First-principles data

amorphous InGaZnO4 (cooled at 270 K/ps), O atom (bonded to 2 Ga and 1 Zn; 3.87 Å from the defect) at an O vacancy (charge 0; the missing O was bonded to 2 In and 1 Zn; nearest metals Zn at 1.7 Å, In at 1.8 Å, In at 2.3 Å, Ga at 3.2 Å and Ga at 3.2 Å)
functional: DFT-r2SCAN
remark: such values missed their lab check; a learned potential made the glass
C_Q (e²qQ/h) of ¹⁷O: 5.70 MHz
asymmetry parameter of the nuclear quadrupole interaction: 0.32